Computed values

* V$_2$TaNbS$_8$ (Immm): GGA-PBEsol (remark: doubtful: the cell and its end members may not have kept one structure) E$_{mix}$ (ref. VNbS$_4$ and VTaS$_4$, both Cmmm) -1.479 meV per atom